First-principles data

detailed balance with unit sticking on rev-vdW-DF2 gives adsorbed cyclic C(CH₂CH₃)CH₂CH₂CH₂CH on the NiAl(110) surface exposing both Al and Ni (remark: this method missed its lab check on binding energies) a base-10 logarithm of the desorption rate constant in s⁻¹ at 200 °C of 9.8, a base-10 logarithm of the desorption rate constant in s⁻¹ at 300 °C of 11.0 and a base-10 logarithm of the desorption rate constant in s⁻¹ at 400 °C of 11.7.

detailed balance with unit sticking on rev-vdW-DF2 predicts that atomic F adsorbed on Mo/Si-terminated tetragonal MoSi2(110) (remark: this method missed its lab check on binding energies) has a base-10 logarithm of the desorption rate constant in s⁻¹ at 200 °C of -37.8, a base-10 logarithm of the desorption rate constant in s⁻¹ at 300 °C of -28.7 and a base-10 logarithm of the desorption rate constant in s⁻¹ at 400 °C of -22.3.

detailed balance with unit sticking on rev-vdW-DF2 gives HF* on Ir(211) (remark: this method missed its lab check on binding energies) a base-10 logarithm of the desorption rate constant in s⁻¹ at 200 °C of 11.3, a base-10 logarithm of the desorption rate constant in s⁻¹ at 300 °C of 11.7 and a base-10 logarithm of the desorption rate constant in s⁻¹ at 400 °C of 12.0.

detailed balance with unit sticking on optB88-vdW//rev-vdW-DF2 gives SiCl₂* on Ni/Si-terminated NiSi(111) (remark: the same calculation in rev-vdW-DF2 missed its lab check on binding energies) a base-10 logarithm of the desorption rate constant in s⁻¹ at 200 °C of -7.5, a base-10 logarithm of the desorption rate constant in s⁻¹ at 300 °C of -3.3 and a base-10 logarithm of the desorption rate constant in s⁻¹ at 400 °C of -0.3.

detailed balance with unit sticking on RPBE//rev-vdW-DF2 predicts that atomic I adsorbed on Si-terminated PtSi(011) (axes b < a < c) (remark: the same calculation in rev-vdW-DF2 missed its lab check on binding energies) has a base-10 logarithm of the desorption rate constant in s⁻¹ at 200 °C of -10.2, a base-10 logarithm of the desorption rate constant in s⁻¹ at 300 °C of -6.0 and a base-10 logarithm of the desorption rate constant in s⁻¹ at 400 °C of -3.1.

detailed balance with unit sticking on optB88-vdW//rev-vdW-DF2 gives Al(CH₃)Br₂* on Mo(111) (remark: the same calculation in rev-vdW-DF2 missed its lab check on binding energies) a base-10 logarithm of the desorption rate constant in s⁻¹ at 200 °C of -19.9, a base-10 logarithm of the desorption rate constant in s⁻¹ at 300 °C of -13.4 and a base-10 logarithm of the desorption rate constant in s⁻¹ at 400 °C of -8.8.

detailed balance with unit sticking on r2SCAN+rVV10//rev-vdW-DF2 gives O2 adsorbed on Ni(111) (remark: the same calculation in rev-vdW-DF2 missed its lab check on binding energies) a base-10 logarithm of the desorption rate constant in s⁻¹ at 200 °C of -2.5, a base-10 logarithm of the desorption rate constant in s⁻¹ at 300 °C of 0.8 and a base-10 logarithm of the desorption rate constant in s⁻¹ at 400 °C of 3.1.

detailed balance with unit sticking on r2SCAN+rVV10//rev-vdW-DF2 predicts that AlH₂Cl* on W(110) (remark: the same calculation in rev-vdW-DF2 missed its lab check on binding energies; some starts fell apart, so it may be short-lived) has a base-10 logarithm of the desorption rate constant in s⁻¹ at 200 °C of -23.7, a base-10 logarithm of the desorption rate constant in s⁻¹ at 300 °C of -16.7 and a base-10 logarithm of the desorption rate constant in s⁻¹ at 400 °C of -11.9.

detailed balance with unit sticking on RPBE//rev-vdW-DF2 predicts that CH₂CCH₂* on Al/Ir-terminated IrAl(110) (remark: the same calculation in rev-vdW-DF2 missed its lab check on binding energies) has a base-10 logarithm of the desorption rate constant in s⁻¹ at 200 °C of 9.9, a base-10 logarithm of the desorption rate constant in s⁻¹ at 300 °C of 11.2 and a base-10 logarithm of the desorption rate constant in s⁻¹ at 400 °C of 12.1.

detailed balance with unit sticking on rev-vdW-DF2 predicts that CH3NCH2 adsorbed on Si-terminated C49-TiSi2(021) (axes a < c < b) (remark: this method missed its lab check on binding energies) has a base-10 logarithm of the desorption rate constant in s⁻¹ at 200 °C of 0.9, a base-10 logarithm of the desorption rate constant in s⁻¹ at 300 °C of 3.8 and a base-10 logarithm of the desorption rate constant in s⁻¹ at 400 °C of 5.9.

detailed balance with unit sticking on RPBE//rev-vdW-DF2 predicts that CO adsorbed on Si-terminated IrSi(011) (axes b < a < c) (remark: the same calculation in rev-vdW-DF2 missed its lab check on binding energies) has a base-10 logarithm of the desorption rate constant in s⁻¹ at 200 °C of 5.5, a base-10 logarithm of the desorption rate constant in s⁻¹ at 300 °C of 7.3 and a base-10 logarithm of the desorption rate constant in s⁻¹ at 400 °C of 8.6.

detailed balance with unit sticking on rev-vdW-DF2 gives SiI₃N(CH₃)₂* on Si-terminated TaSi₂(101̄2) (remark: this method missed its lab check on binding energies) a base-10 logarithm of the desorption rate constant in s⁻¹ at 200 °C of 9.4, a base-10 logarithm of the desorption rate constant in s⁻¹ at 300 °C of 11.0 and a base-10 logarithm of the desorption rate constant in s⁻¹ at 400 °C of 12.1.